Calculated properties

1. orthorhombic AlBAs2 (space group No. 51): HSE06 hybrid DFT theoretical band gap 0.0 eV